DFT results

Q: What does PBEsol on HSE06 geometries give for gallium-site manganese adjacent to gallium-site scandium in GaN (charge +2, spin 1, about Cs symmetry, nucleus: Ga with 4 N at 1.92 to 2.08 Å, 3.19 Å from the atom with the most spin)?
A: The ⁶⁹Ga quadrupolar coupling constant CQ is 33.9 MHz and the spin density integrated over the atom's Voronoi cell is 0.009 electrons.